{"formula": "polar Pca2₁ phase of ZrO2 with 6.25 cat.% In and compensating vacancies on 1.56% of O sites", "case": "film orientation (001), biaxial strain -2%, one Zr30In2O63 SQS, switching path: uniform, via Pbcm, oxygen through the cation planes", "xc": "DFT-r2SCAN", "remark": "not checked against measurements", "transition-state energy for polarization switching, relative to the initial polar state [meV per formula unit]": 140.0, "end-point energy difference of the switching path (final minus initial) at fixed dopant arrangement [meV per formula unit]": 9.8, "Psp (half the switching charge along c) [μC/cm²]": 66.6}
{"formula": "the reaction Si2Cl6* → SiCl2SiCl3* + Cl* on Ni/Si-terminated NiSi(111) precovered with 1.3 iPr-amd per nm²", "case": "1.54 nm² cell, iPr-amd: N,N'-diisopropylacetamidinate", "xc": "harmonic transition-state theory on optB88-vdW//rev-vdW-DF2", "remark": "the same calculation in rev-vdW-DF2 missed its lab check on clean surfaces' barriers; may be too fast, as any rise to the separated fragments isn't counted", "decadic logarithm of the forward rate coefficient in s⁻¹ at 200 °C": 8.5, "decadic logarithm of the forward rate coefficient in s⁻¹ at 300 °C": 9.3, "decadic logarithm of the forward rate coefficient in s⁻¹ at 400 °C": 10.0, "log10 of the reactive sticking coefficient at 300 °C, neglecting site blocking by the layer": -0.5}
{"formula": "isolated Ti adatom at the A step of stepped Ir(111) (square microfacet)", "xc": "transition-state theory on PBEsol with r2SCAN+rVV10's prefactor", "remark": "the same calculation in r2SCAN+rVV10 missed its lab check on barriers; the prefactor is assumed, and may be tenfold off", "interlayer mass-transport rate per path, exchange mechanism, downward, at 25 °C [s⁻¹]": 0.0014, "interlayer mass-transport rate per path, exchange mechanism, downward, at 100 °C [s⁻¹]": 1.8, "interlayer mass-transport rate per path, exchange mechanism, downward, at 250 °C [s⁻¹]": 6000, "interlayer mass-transport rate per path, exchange mechanism, downward, at 400 °C [s⁻¹]": 550000}
{"formula": "the aqueous equilibrium [Cu(H2O)6]²⁺ + C7H6N2 ⇌ [Cu(C7H6N2)(H2O)5]²⁺ + H2O", "case": "ligand, in any protonation state: benzimidazole", "xc": "PBE0-D3(BJ)/SMD//B3LYP-D4 with 12 explicit outer waters", "remark": "the same calculation in ωB97M-V/SMD missed its lab check; the method's mean absolute error on like measurements is 3.3 log units", "base-10 logarithm of the binding constant K at 25 °C": 5.6}
{"formula": "α-quartz SiO2", "case": "vacancy–H defect pair (Vac_{Si}–H_{i}), overall spin moment 2 μB when the defect charge is +1, 1 μB when it is 0", "xc": "DFT-HSE06", "remark": "one vibration describes it poorly; from an extrapolated curve; such barriers missed their lab check, and real ones can be far lower", "non-radiative electron-capture barrier by Marcus theory, starting from charge state +1 [eV]": 0.31, "ΔEb for hole capture, q = 0 (classical, from potential energy curves along the configuration coordinate) [eV]": 0.02, "nonradiative hole capture barrier in the Marcus approximation, charge state 0 before capture [eV]": 0.08}
{"formula": "In-Ga-Zn oxide (amorphous, 2:1:3 metal atomic ratio)", "case": "O atom (neighbours In at 2.08 Å (which has 5 O), In at 2.09 Å (4 O), In at 2.18 Å (6 O); 2.61 Å from the defect) at an O vacancy (charge 0; the missing O was bonded to 3 In and 1 Zn; nearest metals In at 1.7 Å, Zn at 1.9 Å, In at 2.5 Å, In at 2.6 Å and In at 3.2 Å)", "xc": "LAK ΔSCF on r2SCAN geometries", "remark": "not checked against measurements; a learned potential made the glass; includes a lasting rearrangement of the glass", "O 1s core-level binding energy shift relative to the O average in the defect-free film [eV]": -1.14}
{"formula": "a-GaZnO (Ga:Zn = 1:2)", "case": "Ga atom (with a share of the trapped electrons; neighbours O at 1.86, 1.87 and 1.89 Å; nearest metal Ga at 2.62 Å; 1.69 Å from the defect) at an O vacancy (charge 0; the missing O was bonded to 3 Ga and 1 Zn; nearest metals Ga at 1.6 Å, Ga at 1.7 Å, Ga at 2.1 Å, Zn at 2.4 Å and Ga at 3.1 Å)", "xc": "r2SCAN ΔSCF", "remark": "not checked against measurements; a learned potential made the glass", "Ga 2p core-level binding energy shift relative to the Ga average in the defect-free film [eV]": -0.28}
{"formula": "oxygen-vacancy–fluorine complex near the interface of an amorphous ZrO2 film on amorphous Al2O3", "case": "0.1 Å into the a-Al2O3 from interface 1", "xc": "DFT-HSE06", "remark": "one site in one model; one charge is only metastable; the glass itself may hold the carrier; this method missed its lab check", "defect level (0/-1) above EV of a-ZrO2 [eV]": 5.14}
{"formula": "(110)-oriented silicon with hydrogen surface termination outside the reaction site", "case": "band of the antisymmetric Sn-H stretch of SnH3 bonded to Si (one mode per cell) at the reacting site after the step SnH4(g) → SnH3* + H* (at two bonded surface atoms (bare Si and bare Si)), simulation cell of 1.3 nm²", "xc": "DFT-PBEsol", "remark": "the product may have lower forms", "d_avg of the bonds involved in the stretching mode [Å]": 1.720}
{"formula": "aqueous [MoO3(C6H5O)(OH)]²⁻", "case": "distorted trigonal bipyramidal, singlet, ligand bound by 1 phenolic O; ligand, in any protonation state: phenolate", "xc": "ωB97M-V/SMD//B3LYP-D4 with no outer waters", "IAO partial charge of Mo [e]": 1.83, "intrinsic atomic orbital charge on the phenolate ligand [e]": -0.76, "mean IAO charge per oxido ligand [e]": -0.84, "sum of IAO atomic charges over the OH ligand [e]": -0.56, "max q_IAO(H) [e]": 0.378}
{"formula": "zinc-blende InSb", "case": "Co interstitial defect (Co_{i})", "xc": "DD-RSH-CAM", "shortest Co–Sb separation, defect charge +2 [Å]": 2.71, "shortest Co–Sb separation, defect charge +1 [Å]": 2.70}
{"formula": "the reaction Ta(HI)NI3* → TaNI3* + HI* on N-terminated ε-TaN(10-11)", "xc": "r2SCAN+rVV10//rev-vdW-DF2", "remark": "this method puts whole depositions too far uphill", "energy change of the surface reaction, each species adsorbed on its own [eV]": -1.09}
{"formula": "initially bare Cu(111), then modified (added O: 1.5 per nm²)", "case": "recoil ejection of Cu from the surface, kick along the outward normal to the Cu atom, which has 9 Cu-Cu and 1 Cu-O bonds to the surface and lies 1.09 Å below the highest atom, 0.66 nm² cell at 0 K, one trajectory after a recoil of 6.243 eV", "xc": "r2SCAN molecular dynamics", "potential energy gain after 114.45 fs [eV]": 4.82, "potential energy gain after 156.45 fs [eV]": 5.25}
{"formula": "cubic Y2O3", "sg": "Ia-3", "case": "Ge on Y's site next to N on O's site, charge -2, on the Y site with 6 O at 2.28 Å, atom: Ge with 1 N at 1.86 Å and 2 O at 2.23 to 2.40 Å, part of the defect", "xc": "DFT-r2SCAN", "ground-state Bader charge of Ge [e]": 1.12}
{"formula": "intermediate 2 of the HF2⁻-induced Si-Si bond cleavage of SiH2(SiH3)-SiH3, a cluster model of silicon, in water", "case": "2 further explicit waters, etchant at 1 mol/L, associative path; at this point: with the bond broken and a new group on the center", "xc": "ωB97M-V/SMD//B3LYP-D4", "Wiberg bond order between the central Si and the leaving Si": 0.31, "central Si atomic charge (IAO) [e]": 0.76, "IAO charge on the leaving Si [e]": -0.07, "Wiberg index of the Si–F bond just formed": 0.48}
{"formula": "In-Ga-Zn oxide (amorphous, 1:2:1 metal atomic ratio)", "case": "O atom (bonded to 1 In and 2 Ga; 3.33 Å from the defect) at an O vacancy holding one H (charge -1; as H on metal; the missing O was bonded to 1 In, 1 Ga and 1 Zn; nearest metals Ga at 1.6 Å, Zn at 1.7 Å, In at 2.5 Å, Zn at 3.2 Å and Ga at 3.2 Å)", "xc": "DFT-r2SCAN", "remark": "not checked against measurements; a learned potential made the glass; metals trap two of the electrons, and in HSE06 such forms are almost never as stable as charge +1; without the cell's charged background, about 0.2 eV higher per unit of positive charge; with the core hole its sign may differ", "initial-state oxygen 1s core-electron binding energy minus its mean value in the film without defects [eV]": -0.27, "initial-state O 1s core-level binding energy shift relative to the same atom in the defect-free structure [eV]": -0.50}